Simulation summary

We ran SevenNet-l3i5 (machine-learned potential) on PbCdSb₄O₁₂ in P3̄1m and found that its formation enthalpy is -1.41 eV atom⁻¹. We ran LDA on GeO2 in Fm-3m and found that its formation enthalpy is -1.37 eV atom⁻¹. In experiments on GeO2 (phase not stated), the formation enthalpy is -560.8 kJ/mol, or -1.937 eV/atom. We ran SevenNet-l3i5 (machine-learned potential) on ordered Mg₀.₂Cd₀.₈O in P6₃mc and found that its formation enthalpy is -1.30 eV atom⁻¹. We ran r²SCAN on ZnCdGaSc3O8 in R3m and found that its formation enthalpy is -2.82 eV atom⁻¹. We ran LDA on ordered W₀.₅Mo₀.₅N in P3̄m1 and found that its formation enthalpy is -0.95 eV atom⁻¹. We ran GGA-PBEsol on Co₆TaGeSi in P6̄ (spins ferromagnetic) and found that its formation enthalpy is -0.17 eV atom⁻¹. When PbCaZr₂O₆ in I4̄2m is calculated with GGA-PBEsol, the formation enthalpy is -2.96 eV atom⁻¹. We ran PET-MAD-S 1.6 (machine-learned potential) on VTaNb₂N₄ in P3m1 and found that its formation enthalpy is -1.34 eV atom⁻¹. We ran GGA-PBEsol on In₂O₃ in P4̄m2 and found that its formation enthalpy is -1.29 eV atom⁻¹. When In2O3 (C-M2O3 type, Ia-3) is measured, the formation enthalpy is -926 kJ/mol (298 K). We ran LDA on ScInAl₂O₆ in R3 (remark: doubtful: it includes the strain energy of another functional's geometry) and found that its formation enthalpy is -3.08 eV atom⁻¹. We ran PET-OMat-S (machine-learned potential) on Ga₃Al₃As₅P in P3m1 and found that its formation enthalpy is -0.41 eV atom⁻¹. When Ge5Si7 in P3m1 is calculated with PBE+D2 (remark: doubtful: it includes the strain energy of another functional's geometry), the formation enthalpy is 0.03 eV atom⁻¹. When CdZn2Te3 in Cm (Cm order with 44% unlike pairs) is calculated with GGA-PBE, the formation enthalpy is -0.44 eV atom⁻¹. We ran LAK on GeTiO₄ in P312 (remark: doubtful: it includes the strain energy of another functional's geometry) and found that its formation enthalpy is -2.48 eV atom⁻¹. We ran GGA-PBEsol on ZrSn2SiO8 in Cmm2 and found that its formation enthalpy is -2.37 eV atom⁻¹. We ran LAK on a nanosheet of ordered GeS₀.₅Se₀.₅ (remark: doubtful: it includes the strain energy of another functional's geometry) and found that its formation enthalpy is -0.06 eV atom⁻¹. When B2 NbRu in Pm-3m is calculated with PET-MAD-S 1.6 (machine-learned potential), the formation enthalpy is -0.25 eV atom⁻¹. When CdHg4Se5 in I-4m2 is calculated with PET-OMat-S (machine-learned potential), the formation enthalpy is -0.28 eV atom⁻¹. We ran GGA-PBEsol on ZrW₃Si₈ in Amm2 (remark: doubtful: it includes the strain energy of another functional's geometry) and found that its formation enthalpy is -0.20 eV atom⁻¹. We ran PW91 on CrSb in P63/mmc (started as wurtzite) (remark: doubtful: it includes the strain energy of another functional's geometry) and found that its formation enthalpy is 0.38 eV atom⁻¹. When NbWSe2Te2 in P3m1 is calculated with r²SCAN (remark: doubtful: it includes the strain energy of another functional's geometry), the formation enthalpy is -0.53 eV atom⁻¹. We ran PBE+D3(BJ) on ordered Sn₀.₂₅Si₀.₇₅C in Pmm2 and found that its formation enthalpy is 0.05 eV atom⁻¹. We ran SevenNet-0 (machine-learned potential) on AuTlO₂ in P6₃/mmc and found that its formation enthalpy is -0.48 eV atom⁻¹. We ran PBE+U on LiZnMnF₆ in P321 and found that its formation enthalpy is -2.80 eV atom⁻¹.